Al transport along the (11-21)/[1-100] symmetric tilt grain boundary in hexagonal close-packed Ru
functional: DFT-PBEsol
remark: the same calculation in r2SCAN missed its lab check
ΔE for moving the solute from its most stable bulk Ru site to the segregation site (negative = downhill): -0.60 eV

zinc-blende cadmium telluride (F-43m), Al_Cd, growth conditions chosen to minimise the dopant's formation energy, chemical potentials of 0 eV (Al) and -0.08 eV (Cd) referenced to the elements
functional: r²SCAN+rVV10 with HSE06 band edges + a hydrogenic model with r²SCAN's band mass
remark: not checked against measurements
energy of formation for net charge 0 with the electron chemical potential at the VBM: 0.62 eV

unsupported (011) nanosheet comprising 8 cationic layers of orthorhombic Pca21-ZrO2, polar axis ∥ c, H2O adsorbed on both sides (2 per side per 38 Å² cell), the positive side losing 1 H⁺ per cell to the negative side
functional: r²SCAN on r²SCAN+rVV10 geometries
remark: not checked against measurements; the bare film is only metastable
ΔE per cell for H2O uptake by the bare film (ΔE < 0 is favorable): -6.767 eV

a C vacancy near the interface of SiO2 on the polar faces of 4H-SiC (model 3), 3.2 Å into the 4H-SiC from interface 2, the C face, (000-1), of 4H-SiC against SiO2, at a site bonded to 4 Si
functional: HISS
remark: one site in one model; includes a wider rearrangement of the stack; the carrier is trapped on other atoms nearby; involves a charge that breaks a bond of the interface's own; the same calculation in HSE06 missed its lab check
U_eff (q = -1): -0.46 eV